Calculated properties

pristine (111) face of Cu₂O, ordered monolayer of the phosphonic acid C11H26NO3P (R-PO(OH)2 → RPO3H* + H*, R = 11-aminoundecyl, H* on a surface anion), 4.84 molecules per square nanometre, with 3 in the computational cell; BEEF-vdW on rev-vdW-DF2 geometries (remark: this kind of calculation missed its lab check; such changes were mostly too negative; a non-stoichiometric surface may be more stable; not every molecule is bonded to the surface; protons moved, so the layer isn't quite the equation's product; includes a rearrangement of the surface); change in work function on coating (the step in the vacuum level, with no band bending): -1.44 eV
tetragonal P4mm BaTiO₃(001) ferroelectric capacitor with V(001) electrodes under short-circuit boundary conditions, 16 cation planes thick, ending in TiO2 below and BaO above, bcc V strained to fit the film, abrupt single-domain model, polarized away from the top interface; r2SCAN+rVV10 (remark: not checked against measurements); mean out-of-plane polar cation-anion offset in the bulk: 0.14 Å